DFT results

r²SCAN+rVV10 predicts that monolayer MoSe$_{2}$ stacked on monolayer SnS has a binding energy between the layers of 19.6 meV Å⁻², an interlayer separation of 3.38 angstrom and an interfacial dipole of 0.0728 eV.
r²SCAN+rVV10 gives monolayer MgI$_{2}$ stacked on monolayer InSe a binding energy between the layers of 9.99 meV Å⁻², an interlayer separation of 3.66 angstrom and an interfacial dipole of -0.0824 eV.
r²SCAN+rVV10 gives monolayer WSeS stacked on monolayer WTeS a binding energy between the layers of 17.7 meV Å⁻², an interlayer separation of 3.42 angstrom and an interfacial dipole of -0.0165 eV.
r²SCAN+rVV10 gives ZrSe2 on HgI2 a binding energy between the layers of 10.0 meV Å⁻², an interlayer separation of 3.53 angstrom and an interfacial dipole of 0.0514 eV.
r²SCAN+rVV10 gives CdI2 on PbI2 a binding energy between the layers of 8.55 meV Å⁻², an interlayer separation of 3.82 angstrom and an interfacial dipole of -0.00872 eV.
r²SCAN+rVV10 predicts that monolayer InOCl stacked on monolayer BiClTe has a binding energy between the layers of 9.01 meV Å⁻², an interlayer separation of 3.56 angstrom and an interfacial dipole of 0.00381 eV.
r²SCAN+rVV10 predicts that monolayer PtO$_{2}$ stacked on monolayer WTe$_{2}$ (remark: unreliable, as it has next to no gap) has a binding energy between the layers of 18.4 meV Å⁻² and an interlayer separation of 3.14 angstrom.
r²SCAN+rVV10 gives ScOBr on PtO2 a binding energy between the layers of 12.5 meV Å⁻², an interlayer separation of 3.03 angstrom and an interfacial dipole of -0.0657 eV.